HSE03 predicts that As substituting for Ge (next to 4 Si) in SnSiGe2 (P3m1) (1 in 16) (remark: doubtful) has a net spin moment of the cell of 0.001 μB and a largest spin moment on one atom of 0.029 μB.